Simulation summary

We ran r2SCAN+rVV10 on an N atom (in a molecule with no bond to the surface; bonded to 2 C and Mo; one of 4 alike) of intact adsorbed Mo(NMe2)4 on amorphous SiO2 with 4.1 OH per nm² (coverage 0.69 per nm²) (remark: one small patch, and a learned potential made the glass; the surface is metastable, as it has a lower form; at best metastable, as a reacted form is lower) and found that its d_N-C is 1.46 Å, its d_N-Mo is 1.91 Å and its Δz above the uppermost heavy atom of the adsorbate-free surface is 1.8 Å.